Computed values

With r²SCAN+rVV10, we obtain for an isolated Pt adatom on Cu(110) an energy change on swapping places with a surface atom of -0.313 eV. With r²SCAN+rVV10, we obtain for W/Pt(111) (single adatom, 3% biaxial compression) (remark: the program warned about an electronic state) an energy change on swapping places with a surface atom of -2.539 eV. With r²SCAN+rVV10, we obtain for a single V adatom on Ir(100) an energy change on swapping places with a surface atom of 0.288 eV.